DFT results

Rb₃Na₂Br₅ (#139) by r2SCAN -> hole effective mass m_h* harmonically averaged over directions 1.724 mₑ